Calculated properties

Compound & System & Functional & Remark & Result \\
\hline
gaseous Co(C2H4)2⁺ & triplet, cation of: bis(ethylene)cobalt & ωB97X-D3(BJ) & - & Hirshfeld charge on the Co atom 0.42 e; Hirshfeld charge on each ethylene ligand 0.29 e; Hirshfeld spin population on the Co atom 2.02; Hirshfeld spin population on each ethylene ligand -0.01 \\
gaseous Co(C2H4)⁻ & triplet, anion of: (ethylene)cobalt & ωB97X-D3(BJ) & a ground state's spin is unsure & Hirshfeld charge on the Co atom -0.59 e; Hirshfeld charge on the ethylene ligand -0.41 e; Hirshfeld spin population on the Co atom 2.33; Hirshfeld spin population on the ethylene ligand -0.33 \\
gaseous CoOI⁻ & quartet, anion of: iodooxocobalt & ωB97X-D3(BJ) & - & Hirshfeld charge on the Co atom 0.01 e; Hirshfeld charge on the O atom -0.57 e; Hirshfeld charge on the I atom -0.44 e; Hirshfeld spin population on the Co atom 2.39; Hirshfeld spin population on the O atom 0.56; Hirshfeld spin population on the I atom 0.05 \\
gaseous CoOCl2⁺ & quintet, rearranged, cation of: dichlorooxocobalt & ωB97X-D3(BJ) & - & Hirshfeld charge on the Co atom 0.66 e; Hirshfeld charge on the O atom -0.12 e; least positive Hirshfeld charge on one Cl atom 0.22 e; most positive Hirshfeld charge on one Cl atom 0.24 e; Hirshfeld spin population on the Co atom 2.73; Hirshfeld spin population on the O atom 1.22 \\